Simulation summary

| crystal | system | functional | remark | result |
|---|---|---|---|---|
| amorphous gallium zinc oxide with an atomic Ga:Zn ratio of 1:5 | hydroxyl's H at an O vacancy holding two H (charge +2) | DFT-r2SCAN | such values missed their lab check, which had only other elements; a learned potential made the glass; some sites include a lasting rearrangement of the glass | unsigned quadrupolar coupling C_Q of the ²H nucleus, average of 7 sites 0.276 MHz; lower end of the range of ²H C_Q magnitudes at 7 sites 0.201 MHz; unsigned quadrupolar coupling C_Q of the ²H nucleus, greatest value among 7 sites 0.305 MHz; site-to-site variation in the absolute ²H quadrupole coupling constant C_Q (1σ, 7 sites) 0.036 MHz |
| amorphous In-Ga oxide (In:Ga = 1:2) | H on metal at an O vacancy holding one H (charge -1; with two electrons trapped on metals) | LAK on r2SCAN geometries | such values missed their lab check, which had only other elements; a learned potential made the glass; some sites may ionize in a larger cell; some sites aren't minima in HSE06; some sites include a lasting rearrangement of the glass; most sites are probably less stable than at charge +1 | unsigned quadrupolar coupling C_Q of the ²H nucleus, average of 25 sites 0.077 MHz; lower end of the range of ²H C_Q magnitudes at 25 sites 0.042 MHz; unsigned quadrupolar coupling C_Q of the ²H nucleus, greatest value among 25 sites 0.097 MHz; site-to-site variation in the absolute ²H quadrupole coupling constant C_Q (1σ, 25 sites) 0.016 MHz; mean ²H abs(C_Q), 9 sites bonded to 1 Ga 0.084 MHz; mean ²H abs(C_Q), 6 sites bonded to 2 Ga 0.082 MHz |
| amorphous InGaZnO4 (a-InGaZnO4) | H on metal at interstitial H (charge -1) | HSE06 on r2SCAN geometries | such values missed their lab check, which had only other elements; a learned potential made the glass; some sites aren't minima in HSE06; some sites include a lasting rearrangement of the glass; most sites probably have a lower form | unsigned quadrupolar coupling C_Q of the ²H nucleus, average of 66 sites 0.064 MHz; lower end of the range of ²H C_Q magnitudes at 66 sites 0.026 MHz; unsigned quadrupolar coupling C_Q of the ²H nucleus, greatest value among 66 sites 0.108 MHz; site-to-site variation in the absolute ²H quadrupole coupling constant C_Q (1σ, 66 sites) 0.017 MHz; ²H NQCC magnitude abs(C_Q), averaged over the 16 sites where it is bonded to 1 Ga and 1 Zn 0.068 MHz |
| amorphous In-Ga-Zn oxide (In:Ga:Zn = 1:2:1) | H on metal at an O vacancy holding one H (charge +1) | DFT-r2SCAN | such values missed their lab check, which had only other elements; a learned potential made the glass; some sites include a lasting rearrangement of the glass | ²H NQCC magnitude abs(C_Q), averaged over the 7 sites where it is bonded to 1 In and 1 Ga 0.073 MHz; ²H NQCC magnitude abs(C_Q), averaged over the 3 sites where it is bonded to 1 In and 1 Zn 0.053 MHz |
| amorphous indium gallium oxide with an atomic In:Ga ratio of 1:1 | H on metal at an O vacancy holding one H (charge -1; with two electrons trapped on metals) | HSE06 on r2SCAN geometries | such values missed their lab check, which had only other elements; a learned potential made the glass; some sites may ionize in a larger cell; some sites aren't minima in HSE06; some sites include a lasting rearrangement of the glass; most sites are probably less stable than at charge +1 | unsigned quadrupolar coupling C_Q of the ²H nucleus, average of 33 sites 0.068 MHz; lower end of the range of ²H C_Q magnitudes at 33 sites 0.043 MHz; unsigned quadrupolar coupling C_Q of the ²H nucleus, greatest value among 33 sites 0.096 MHz; site-to-site variation in the absolute ²H quadrupole coupling constant C_Q (1σ, 33 sites) 0.016 MHz; mean ²H abs(C_Q), 3 sites bonded to 1 Ga 0.079 MHz; mean ²H abs(C_Q), 6 sites bonded to 1 In 0.052 MHz |
| amorphous In-Zn oxide (In:Zn = 1:1) | H on metal at an O vacancy holding one H (charge +1) | HSE06 on r2SCAN geometries | such values missed their lab check, which had only other elements; a learned potential made the glass; some sites aren't minima in HSE06; some sites include a lasting rearrangement of the glass | ²H NQCC magnitude abs(C_Q), averaged over the 6 sites where it is bonded to 1 In and 1 Zn 0.050 MHz; ²H NQCC magnitude abs(C_Q), averaged over the 3 sites where it is bonded to 1 In and 2 Zn 0.043 MHz |
| a-InGaZnO (In:Ga:Zn = 2:3:1) | hydroxyl's H at interstitial H (charge +1) | HSE06 on r2SCAN geometries | such values missed their lab check, which had only other elements; a learned potential made the glass; some sites aren't minima in HSE06; some sites include a lasting rearrangement of the glass | mean ²H abs(C_Q), 6 sites whose O is bonded to 3 In 0.238 MHz; mean magnitude of the ²H quadrupolar coupling constant C_Q over the 9 sites whose O is bonded to 1 In and 1 Ga 0.234 MHz; mean magnitude of the ²H quadrupolar coupling constant C_Q over the 3 sites whose O is bonded to 1 In and 2 Ga 0.218 MHz; size of the quadrupole coupling C_Q of ²H (mean over the 4 sites where its O is bonded to 1 In, 1 Ga and 1 Zn) 0.238 MHz |
| a-InGaZnO (In:Ga:Zn = 5:1:3) | H on metal at an O vacancy holding two H (charge +2) | DFT-r2SCAN | such values missed their lab check, which had only other elements; a learned potential made the glass; some sites include a lasting rearrangement of the glass | unsigned quadrupolar coupling C_Q of the ²H nucleus, average of 6 sites 0.052 MHz; lower end of the range of ²H C_Q magnitudes at 6 sites 0.044 MHz; unsigned quadrupolar coupling C_Q of the ²H nucleus, greatest value among 6 sites 0.064 MHz; site-to-site variation in the absolute ²H quadrupole coupling constant C_Q (1σ, 6 sites) 0.009 MHz |
| a-InGaZnO (In:Ga:Zn = 2:2:1) | hydroxyl's H at interstitial H (charge +1) | DFT-r2SCAN | such values missed their lab check, which had only other elements; a learned potential made the glass; some sites include a lasting rearrangement of the glass | unsigned quadrupolar coupling C_Q of the ²H nucleus, average of 33 sites 0.232 MHz; lower end of the range of ²H C_Q magnitudes at 33 sites 0.125 MHz; unsigned quadrupolar coupling C_Q of the ²H nucleus, greatest value among 33 sites 0.298 MHz; site-to-site variation in the absolute ²H quadrupole coupling constant C_Q (1σ, 33 sites) 0.042 MHz |
| amorphous indium gallium oxide with an atomic In:Ga ratio of 2:1 | H on metal at an O vacancy holding one H (charge -1; with two electrons trapped on metals) | DFT-r2SCAN | such values missed their lab check, which had only other elements; a learned potential made the glass; most sites may ionize in a larger cell; some sites aren't minima in HSE06; some sites include a lasting rearrangement of the glass; most sites are probably less stable than at charge +1 | unsigned quadrupolar coupling C_Q of the ²H nucleus, average of 23 sites 0.064 MHz; lower end of the range of ²H C_Q magnitudes at 23 sites 0.031 MHz; unsigned quadrupolar coupling C_Q of the ²H nucleus, greatest value among 23 sites 0.095 MHz; site-to-site variation in the absolute ²H quadrupole coupling constant C_Q (1σ, 23 sites) 0.019 MHz; mean ²H abs(C_Q), 8 sites bonded to 2 In 0.054 MHz; ²H NQCC magnitude abs(C_Q), averaged over the 11 sites where it is bonded to 1 In and 1 Ga 0.076 MHz |
| amorphous In-Ga-Zn oxide (In:Ga:Zn = 5:1:6) | H on metal at an O vacancy holding two H (charge +2) | LAK on r2SCAN geometries | such values missed their lab check, which had only other elements; a learned potential made the glass; some sites include a lasting rearrangement of the glass | unsigned quadrupolar coupling C_Q of the ²H nucleus, average of 7 sites 0.064 MHz; lower end of the range of ²H C_Q magnitudes at 7 sites 0.041 MHz; unsigned quadrupolar coupling C_Q of the ²H nucleus, greatest value among 7 sites 0.088 MHz; site-to-site variation in the absolute ²H quadrupole coupling constant C_Q (1σ, 7 sites) 0.015 MHz |
| amorphous gallium zinc oxide with an atomic Ga:Zn ratio of 1:1 | H on metal at an O vacancy holding two H (charge 0) | DFT-r2SCAN | such values missed their lab check, which had only other elements; a learned potential made the glass; some sites include a lasting rearrangement of the glass | unsigned quadrupolar coupling C_Q of the ²H nucleus, average of 16 sites 0.071 MHz; lower end of the range of ²H C_Q magnitudes at 16 sites 0.037 MHz; unsigned quadrupolar coupling C_Q of the ²H nucleus, greatest value among 16 sites 0.101 MHz; site-to-site variation in the absolute ²H quadrupole coupling constant C_Q (1σ, 16 sites) 0.019 MHz |
| amorphous In-Ga oxide (In:Ga = 3:1) | hydroxyl's H at an O vacancy holding two H (charge +2) | DFT-r2SCAN | such values missed their lab check, which had only other elements; a learned potential made the glass; some sites include a lasting rearrangement of the glass | unsigned quadrupolar coupling C_Q of the ²H nucleus, average of 8 sites 0.229 MHz; lower end of the range of ²H C_Q magnitudes at 8 sites 0.153 MHz; unsigned quadrupolar coupling C_Q of the ²H nucleus, greatest value among 8 sites 0.289 MHz; site-to-site variation in the absolute ²H quadrupole coupling constant C_Q (1σ, 8 sites) 0.048 MHz; mean magnitude of the ²H quadrupolar coupling constant C_Q over the 4 sites whose O is bonded to 2 In and 1 Ga 0.243 MHz; mean ²H abs(C_Q), 3 sites whose O is bonded to 3 In 0.214 MHz |
| amorphous In-Ga-Zn oxide (In:Ga:Zn = 1:3:2) | hydroxyl's H at interstitial H (charge -1; with two electrons trapped on metals) | HSE06 on r2SCAN geometries | such values missed their lab check, which had only other elements; a learned potential made the glass; some sites may ionize in a larger cell; some sites include a lasting rearrangement of the glass; most sites are probably less stable than at charge +1 | mean magnitude of the ²H quadrupolar coupling constant C_Q over the 4 sites whose O is bonded to 1 In and 1 Zn 0.257 MHz |
| a-InGaZnO (In:Ga:Zn = 2:1:1) | H on metal at interstitial H (charge -1) | DFT-r2SCAN | such values missed their lab check, which had only other elements; a learned potential made the glass; some sites aren't minima in HSE06; some sites include a lasting rearrangement of the glass; most sites probably have a lower form | ²H NQCC magnitude abs(C_Q), averaged over the 6 sites where it is bonded to 1 In and 1 Ga 0.053 MHz |